Computed values

At the r2SCAN+rVV10 level, β-AlAgO2 (at 8 GPa) (remark: doubtful: it includes the strain energy of another functional's geometry) shows a relative enthalpy ΔH vs. the I4mm polymorph of -795.8 meV per atom.